DFT results

Calculations on the reaction Ru(tmm)(CO)3 → C7H5O3Ru* + H* (by C-H scission; Ru(tmm)(CO)3 = tricarbonyl(trimethylenemethane)ruthenium) at a full inhibitor layer of benzoic acid (bound by PhCOOH → C7H5O2* + ½ H2; 1.9 per nm²) on bare Ru(0001) (1.57 nm² cell, gas at 10 Pa) with transition-state theory on r2SCAN+rVV10 (remark: not checked against measurements; the inhibitors move aside, over an unknown barrier; with estimated vibrations) yield a log10 of the prefactor of the reaction from the adsorbed state in s⁻¹ (250 °C) of 12.5 and a log10 of the rate constant of the reaction from the adsorbed state in s⁻¹ (250 °C) of -4.6.